Simulation summary

Q: What does PBEsol give for K2Se5 (C2/m) (at 1 GPa)?
A: The harmonic mean of the directional hole effective masses is 0.368 m₀.